When CsMnCl3 [Pm-3m, No. 221] is calculated with r²SCAN+U+rVV10, the strain ε of the best symmetry-retaining coincidence lattice with ZnO(0001) is 3.8 %, the minimal coincident interface area (MCIA) with ZnO(0001) at 2% tolerance is 102 Å², the epitaxial strain on Ni(001) (best simple symmetry-preserving lattice match) is 3.8 % and the in-plane strain for the best simple epitaxial match to (0001)-oriented ZnO is 3.8 %.